At the LDA on r2SCAN geometries level, shear displacement of 1/3[2-1-10] across the (0001) slip plane in SiC (P6₃mc) (4H stacking, shuffle-set slip, normal compression set by 3% strain and held constant, its mechanical work counted in the energy) (remark: not checked against measurements) shows a unstable stacking fault energy (also relaxed sideways) of 3793 mJ/m².